Calculated properties

Calculations on SnB<sub>4</sub>O<sub>7</sub> (Pmn2<sub>1</sub>, orthorhombic) with DFT (r2SCAN) yield a bulk modulus K of 146 GPa.

With DFT (r2SCAN), we obtain for HfTaP (Pnma, orthorhombic) an E<sub>f</sub> of -1.06 eV atom⁻¹.

Calculations on thortveitite (Sc<sub>2</sub>Si<sub>2</sub>O<sub>7</sub>) (spin-unpolarized) with DFT (r2SCAN) yield an E<sub>f</sub> of -3.44 eV atom⁻¹.

With r2SCAN+rVV10, we obtain for MgBeSe<sub>2</sub> (I-42d, tetragonal) a bulk modulus K of 64 GPa.